Calculated properties

DFT-r2SCAN run on low-density a-InGaZnO4 model with ρ = 4.75 g·cm⁻³, O atom (bonded to 2 In and 1 Ga at 1.87 to 2.15 Å), quenched structure 8, no defects (remark: such values missed their lab check; a learned potential made the glass) finished: ¹⁷O NMR quadrupolar coupling parameter C_Q = 4.84 MHz, ηQ = 0.76